Task: estimate the result of a mean-field microkinetic model on rev-vdW-DF2 (worse than guessing on published processes) for thermal ALD of Ru on Ru(101̄1) from (1-isopropyl-4-methylbenzene)(cyclohexa-1,3-diene)ruthenium and H₂ (doses: 10 Pa for 2 s then 100 Pa for 10 s, with 5 s purges, chd: 1,3-cyclohexadiene, cymene: p-cymene) (remark: this model missed its lab check; the model has no sink for the precursor's carbon, so any that stays limits growth; no growth of Ru, with solid C favoured; that may be false, as this functional puts deposition too far uphill).
Answer: net Ru growth per cycle at 200 °C 0.00 atoms/nm², net Ru growth per cycle at 300 °C 0.021 atoms/nm² and net Ru growth per cycle at 400 °C 0.061 atoms/nm²